DFT results

We ran rev-vdW-DF2 on the reaction AlBrI* → AlBr* + I* on Al-terminated Al3Ta(110) (remark: this method missed its lab check) and found that its activation barrier from the adsorbed reactant is 0.59 eV. When the Σ83 (119)[1-10] symmetric tilt grain boundary in fcc Ag is calculated with r²SCAN (remark: this method missed its lab check; may include another fault beside the boundary; a lower structure may exist), the grain boundary energy is 0.424 J/m² and the excess volume per area is 0.24 Å. When an H atom (neighbours Ga at 1.62 Å (which has 3 O), In at 2.10 Å (4 O); nearest O at 2.60 and 2.69 Å) at an O vacancy holding one H (charge 0; as H on metal; the missing O was bonded to 2 In and 1 Ga; nearest metals In at 1.9 Å, Ga at 2.0 Å, In at 2.2 Å, Zn at 3.9 Å and Zn at 3.9 Å) in InGaZnO<sub>4</sub> (amorphous, low density, 5.53 g/cm³) is calculated with HSE06 on r²SCAN geometries (remark: not checked against measurements; a learned potential made the glass; this form is never the stable one in HSE06), the isotropic ¹H hyperfine coupling is 82.3 MHz, the principal ¹H hyperfine value (smallest in size) is 76.6 MHz, the principal ¹H hyperfine value (middle in size) is 79.8 MHz and the principal ¹H hyperfine value (largest in size) is 90.5 MHz. When H_Te in free-standing monolayer 2H-MoTe<sub>2</sub> is calculated with HSE (remark: not checked against measurements), the formation energy when neutral (from H2 gas and solid Te) is 1.97 eV. We ran ωB97X-D3(BJ) on gaseous Zn(EtCp)2⁻ (doublet, rearranged, anion of: bis(ethylcyclopentadienyl)zinc) and found that its shortest Zn-C distance is 2.166 Å. When Ti on Al's site in Al7BN8 (space group Cm) (an ordered alloy, on the 4b site with 4 N neighbours at a mean 1.90 Å) is calculated with G0W0 from r²SCAN + r²SCAN relaxation energies (remark: less sure for a partly filled d or f shell; the host's gap may be too narrow; not converged with the cell's size; not checked against measurements), the transition level above valence band (+1/0) is 3.63 eV and the transition level above valence band (0/-1) is 4.67 eV. When the reaction Si-H + HF → Si-F + H2 of one molecule with one Si-H bond in a-SiN:H with 20 at.% H (Si<sub>44</sub>N<sub>62</sub>H<sub>26</sub> model) (attack at Si bearing 1 H and 3 N, leaving H attached to 1 Si, at one 1.49 Å bond selected for a low-energy product) is calculated with rev-vdW-DF2 on r²SCAN+rVV10 geometries (remark: barely checked against measurements; the glass is a bond-switching model; probably about 0.2 eV too low, to judge by coupled cluster on molecules), the transition-state energy (relative to the free gas and the empty glass) is 0.89 eV and the activation barrier (from the molecule's lowest state beside the bond) is 0.95 eV. We ran LAK on r²SCAN geometries on an In atom (bonded to 6 O; 3.78 Å from the defect) at an O vacancy holding two H (charge 0; as two H on metals; the missing O was bonded to 1 In, 1 Ga and 1 Zn; nearest metals Zn at 1.5 Å, Ga at 2.0 Å, In at 2.2 Å, Ga at 2.8 Å and Zn at 3.7 Å) in amorphous In-Ga-Zn oxide (In:Ga:Zn = 2:1:1) (remark: such values missed their lab check, which had only other elements; a learned potential made the glass) and found that its quadrupole coupling C_Q of ¹¹⁵In is 149 MHz. When orthorhombic Ca<sub>2</sub>MgPt<sub>2</sub> (space group No. 71) is calculated with r²SCAN, the lattice constant a is 4.2929 Å, the lattice constant b is 5.8387 Å and the lattice constant c is 8.7651 Å. When 3-hexyne adsorbed on bare TiN(100) (molecular adsorption, coverage 0.86 nm⁻²) is calculated with rev-vdW-DF2 (remark: a bond of the surface opens), the shortest bond from adsorbate C to surface Ti is 2.08 Å. We ran optB88-vdW//rev-vdW-DF2 on the reaction H<sub>2</sub>O* + I* → HI* + OH* on the W(110) surface (remark: not checked against measurements) and found that its reaction energy (each species adsorbed separately) is 1.07 eV. When intact adsorbed CHF3 on clean α-Al<sub>2</sub>O<sub>3</sub>(0001) surface (θ = 0.73 nm⁻²) is calculated with r²SCAN on r²SCAN+rVV10 geometries, the shift of the vacuum level by the adsorbate (relative to the adsorbate-free surface) is -0.05 eV.